Simulation summary

Crystal; Symmetry; System; Functional; Remark; Result
monoclinic ZrO2; P21/c; Mg substitutional on Zr adjacent to a missing O atom, charge -2, on the O site with 4 Zr at 2.15 to 2.27 Å, atom: Mg with 6 O at 2.02 to 2.43 Å, part of the defect; HSE06 ΔSCF on r2SCAN geometries; "such values missed their lab check, which had only other elements; the frozen core may make Mg's shifts 10 to 20% too large"; Mg 2p core-level binding energy shift relative to substitutional Mg on the Zr site in charge state -2 -0.17 eV
monoclinic HfO2; P21/c; Mg on Hf's site next to Sn on Hf's site, charge -2, atom: Mg with 7 O at 2.01 to 2.51 Å, part of the defect; PBEsol ΔSCF on r2SCAN geometries; "such values missed their lab check, which had only other elements; the frozen core may make Mg's shifts 10 to 20% too large"; Mg 2p core-level binding energy shift relative to substitutional Mg on the Hf site in charge state -2 0.01 eV
B1 MgO; -; Hg substitutional on Mg, charge 0, atom: Mg with 6 O at 1.98 to 2.12 Å, 4.3 Å from the defect; PBEsol ΔSCF on r2SCAN geometries; "such values missed their lab check, which had only other elements; the frozen core may make Mg's shifts 10 to 20% too large"; change in magnesium 2p binding energy from its perfect-crystal value -0.23 eV